Simulation summary

r2SCAN+rVV10 predicts that a wurtzite-phase AlN(0001) film with top and bottom CoAl(110) electrodes shorted together (8 cation planes thick, CsCl-type CoAl strained to fit the film, abrupt single-domain model, polarized from bottom to top, with one N vacancy in the outermost layer at the top interface, one per 42 Å², neutral cell) (remark: not checked against measurements; an energy is sensitive to spin; includes a slide or shear of the stack) has a vacancy formation energy (relative to N2 at 0 K, uncorrected) of 3.58 eV.

LDA on r2SCAN+rVV10 geometries gives a shorted capacitor of polar (Pca21) HfO2 (111) between Ru(0001) electrodes (6 cation planes thick, hcp Ru strained to fit the film, abrupt single-domain model, polarization counted from cubic fluorite, polarized from bottom to top, with one O vacancy just under cation plane 3 from the bottom (by its place in the cubic fluorite), on a site that is fourfold in the bulk, one per 45 Å², neutral cell) (remark: not checked against measurements) a vacancy formation energy (relative to O2 at 0 K, uncorrected) of 6.71 eV.

r2SCAN+rVV10 gives a wurtzite AlN(0001) capacitor with short-circuited W(110) electrodes (8 cation planes thick, bcc W strained to fit the film, abrupt single-domain model, polarized from bottom to top, with one N vacancy in the layer of cation plane 2 from the bottom, one per 42 Å², neutral cell) (remark: not checked against measurements) a vacancy formation energy (relative to N2 at 0 K, uncorrected) of 5.21 eV, a number of electrons that the defect gives the bottom electrode's own atoms (Bader) of 0.53 and a number of electrons that the defect gives the top electrode's own atoms (Bader) of 0.01.

r2SCAN+rVV10 predicts that a shorted thin-film capacitor of wurtzite-structured AlN(0001) with Ni-terminated NiSi₂(001) as top and bottom electrodes (8 cation planes thick, fluorite-type NiSi2 strained to fit the film, abrupt single-domain model, polarized from bottom to top, with one N vacancy in the outermost layer at the bottom interface, one per 75 Å², neutral cell) (remark: not checked against measurements; an electrode reconstructed) has a vacancy formation energy (relative to N2 at 0 K, uncorrected) of 3.26 eV, a number of electrons that the defect gives the bottom electrode's own atoms (Bader) of 1.56 and a number of electrons that the defect gives the top electrode's own atoms (Bader) of -0.01.

RPBE on r2SCAN+rVV10 geometries predicts that a wurtzite Al₀.₆₇Sc₀.₃₃N(0001) capacitor with short-circuited Mo(110) electrodes (8 cation planes thick, ordered alloy with zigzag chains of the rarer cation, bcc Mo strained to fit the film, abrupt single-domain model, polarized from bottom to top, with one N vacancy in the layer of cation plane 6 from the bottom, one per 83 Å², neutral cell) (remark: not checked against measurements) has a vacancy formation energy (relative to N2 at 0 K, uncorrected) of 3.62 eV.

PBEsol with a finer k-mesh on r2SCAN+rVV10 geometries predicts that a shorted capacitor of polar (Pca21) Hf0.5Zr0.5O2 (111) between Ir(111) electrodes (6 cation planes thick, ordered alloy, fcc Ir strained to fit the film, abrupt single-domain model, polarization counted from cubic fluorite, polarized from bottom to top, with one O vacancy just above cation plane 4 from the bottom (by its place in the cubic fluorite), on a site that is fourfold in the bulk, one per 45 Å², neutral cell) (remark: not checked against measurements) has a vacancy formation energy (relative to O2 at 0 K, uncorrected) of 5.88 eV.